Mg3Pt2Cu (space group Cmmm); DFT (r2SCAN); nearest-neighbour bond length d(Mg–Pt) 2.69 Å; nearest-neighbour bond length d(Mg–Cu) 2.72 Å
rhombohedral Bi₂NaO₆Sc (space group R3, rhombohedral); DFT (r2SCAN); nearest-neighbour bond length d(Sc–O) 2.08 Å; nearest-neighbour bond length d(Bi–O) 2.09 Å; nearest-neighbour bond length d(Na–O) 2.34 Å
orthorhombic Cs₄Mo₅O₂₂P₂ (space group C222₁, orthorhombic); DFT (r2SCAN); nearest-neighbour bond length d(P–O) 1.50 Å; nearest-neighbour bond length d(Mo–O) 1.71 Å; nearest-neighbour bond length d(Cs–O) 2.95 Å
Na2Ti9O19 (space group C2/m); DFT (r2SCAN); nearest-neighbour bond length d(Ti–O) 1.76 Å; nearest-neighbour bond length d(Na–O) 2.21 Å
orthorhombic F₂IrO (space group Pca2₁, orthorhombic); r2SCAN+rVV10; nearest-neighbour bond length d(Ir–F) 1.87 Å; nearest-neighbour bond length d(Ir–O) 1.94 Å
monoclinic Br₃C₂Ce₂I₂Sm₂ (space group C2/m, monoclinic); r2SCAN+rVV10; dNN(C–C) 1.39 Å; nearest-neighbour bond length d(Sm–C) 2.24 Å; nearest-neighbour bond length d(Ce–C) 2.67 Å; nearest-neighbour bond length d(Sm–Br) 2.91 Å; nearest-neighbour bond length d(Ce–Br) 3.10 Å; nearest-neighbour bond length d(Sm–I) 3.14 Å
tetragonal Ge₃Nb₄Ti (space group I4/mcm, tetragonal); DFT (r2SCAN); dNN(Ge–Ge) 2.53 Å; dNN(Ti–Ti) 2.53 Å; nearest-neighbour bond length d(Ti–Ge) 2.64 Å; nearest-neighbour bond length d(Nb–Ge) 2.70 Å
Na3Pu2TaN6 (space group C2/m); DFT (r2SCAN); nearest-neighbour bond length d(Ta–N) 2.10 Å; nearest-neighbour bond length d(Pu–N) 2.17 Å; nearest-neighbour bond length d(Na–N) 2.54 Å
hexagonal MnOSe₆Y₄ (space group P6₃mc, hexagonal); DFT (r2SCAN); nearest-neighbour bond length d(Y–O) 2.26 Å; nearest-neighbour bond length d(Mn–Se) 2.63 Å; nearest-neighbour bond length d(Y–Se) 2.82 Å
Al2GeO (space group I-42d); DFT (r2SCAN); nearest-neighbour bond length d(Al–O) 1.96 Å; nearest-neighbour bond length d(Al–Ge) 2.44 Å
BaSrCmNbO6 (space group P-1); DFT (r2SCAN); nearest-neighbour bond length d(Nb–O) 1.99 Å; closest curium–oxygen separation 2.31 Å; nearest-neighbour bond length d(Sr–O) 2.55 Å; nearest-neighbour bond length d(Ba–O) 2.68 Å
τ-boride B₆Co₂₁Ti₂; DFT (r2SCAN); nearest-neighbour bond length d(Co–B) 2.06 Å; dNN(Co–Co) 2.31 Å; nearest-neighbour bond length d(Ti–Co) 2.39 Å
monoclinic As₃Ge₂Zn (space group Cc, monoclinic); DFT (r2SCAN); nearest-neighbour bond length d(Ge–As) 2.45 Å; nearest-neighbour bond length d(Zn–As) 2.46 Å
rhombohedral CsO₈PuS₂ (space group R-3, rhombohedral); r2SCAN+U; nearest-neighbour bond length d(S–O) 1.45 Å; nearest-neighbour bond length d(Pu–O) 2.37 Å; nearest-neighbour bond length d(Cs–O) 3.18 Å
Rb3Cr2PuSe6 (space group C2/m); r2SCAN+rVV10; nearest-neighbour bond length d(Cr–Se) 2.61 Å; nearest-neighbour bond length d(Pu–Se) 2.87 Å; nearest-neighbour bond length d(Rb–Se) 3.26 Å
orthorhombic K₄O₁₂Pu₃U (space group Immm, orthorhombic); DFT (r2SCAN); nearest-neighbour bond length d(Pu–O) 1.97 Å; nearest-neighbour bond length d(U–O) 2.03 Å; nearest-neighbour bond length d(K–O) 3.04 Å